DFT results

rhombohedral ordered Y$_{2}$AgIn$_{0.5}$Ga$_{0.5}$ [R-3m, #166], neutral yttrium monovacancy (VY) (14-fold site), 32-atom cell | r2SCAN meta-GGA | average nearest-neighbor outward relaxation at the defect site: -0.048 Å | maximum host-atom displacement: 0.418 Å
In5Al3As8 [Cm], neutral As vacancy (site 5 of 8), 32-atom cell | GGA-PBEsol | average nearest-neighbor outward relaxation at the defect site: -0.172 Å | maximum host-atom displacement: 0.764 Å
tetragonal NbRuPt$_{2}$ [P4/mmm, #123], neutral niobium on the ruthenium site (NbRu), 32-atom cell | r2SCAN meta-GGA | average nearest-neighbor outward relaxation at the defect site: 0.025 Å | maximum host-atom displacement: 0.085 Å
tetragonal La$_{2}$Ir$_{4}$GaAs$_{3}$ [P-4m2, #115], neutral arsenic monovacancy (VAs) (5-fold site), 30-atom cell | r2SCAN meta-GGA | average nearest-neighbor outward relaxation at the defect site: 0.001 Å | maximum host-atom displacement: 0.289 Å
orthorhombic PtPd$_{14}$Cu [Amm2, #38], neutral platinum on the palladium site (PtPd) (site 3 of 7), 48-atom cell | r2SCAN meta-GGA | average nearest-neighbor outward relaxation at the defect site: -0.001 Å | maximum host-atom displacement: 0.011 Å
Pt4S2Se3Te3 [Pm], neutral Se vacancy (site 1 of 3), 24-atom cell | GGA-PBEsol | average nearest-neighbor outward relaxation at the defect site: 0.016 Å | maximum host-atom displacement: 0.151 Å
monoclinic Y$_{3}$Sc$_{5}$N$_{8}$ [Pm, #6], neutral yttrium on the scandium site (YSc) (site 3 of 5), 32-atom cell | r2SCAN meta-GGA | average nearest-neighbor outward relaxation at the defect site: 0.061 Å | maximum host-atom displacement: 0.074 Å
orthorhombic Ba$_{3}$ZrTi$_{2}$O$_{9}$ [Amm2, #38], neutral barium monovacancy (VBa) (site 2 of 2), 30-atom cell | r2SCAN meta-GGA | average nearest-neighbor outward relaxation at the defect site: 0.029 Å | maximum host-atom displacement: 0.100 Å
hexagonal YNi$_{2}$Al$_{3}$ [P6/mmm, #191], neutral yttrium monovacancy (VY) (18-fold site), 36-atom cell | r2SCAN meta-GGA | average nearest-neighbor outward relaxation at the defect site: -0.003 Å | maximum host-atom displacement: 0.048 Å
Ta2Ru3In [P4/mmm], neutral In vacancy, 24-atom cell | r2SCAN meta-GGA | average nearest-neighbor outward relaxation at the defect site: -0.004 Å | maximum host-atom displacement: 0.088 Å
Cu2InO4 [I41/a], neutral In-on-Cu antisite, 28-atom cell | r2SCAN meta-GGA | average nearest-neighbor outward relaxation at the defect site: 0.187 Å | maximum host-atom displacement: 0.209 Å
SiGe [P63mc], neutral Ge vacancy (site 1 of 3), 36-atom cell | r2SCAN meta-GGA | average nearest-neighbor outward relaxation at the defect site: -0.217 Å | maximum host-atom displacement: 0.275 Å
rhombohedral Sr$_{2}$NiCu [R3m, #160], neutral strontium monovacancy (VSr) (site 2 of 2), 28-atom cell | r2SCAN meta-GGA | average nearest-neighbor outward relaxation at the defect site: 0.010 Å | maximum host-atom displacement: 0.070 Å
rhombohedral V$_{3}$CrSnTe$_{8}$ [R3m, #160], neutral tellurium monovacancy (v$_{\mathrm{Te}}$) (next to 1 Cr, 1 Sn and 2 V), 26-atom cell | r2SCAN meta-GGA | average nearest-neighbor outward relaxation at the defect site: -0.042 Å | maximum host-atom displacement: 0.499 Å
orthorhombic Ag$_{14}$GaSn [Amm2, #38], neutral silver monovacancy (VAg) (site 2 of 7), 32-atom cell | r2SCAN meta-GGA | average nearest-neighbor outward relaxation at the defect site: -0.035 Å | maximum host-atom displacement: 0.064 Å
LaAgGeTe3 [P21/m], neutral Te-on-Ge antisite, 24-atom cell | r2SCAN meta-GGA | average nearest-neighbor outward relaxation at the defect site: 0.116 Å | maximum host-atom displacement: 0.363 Å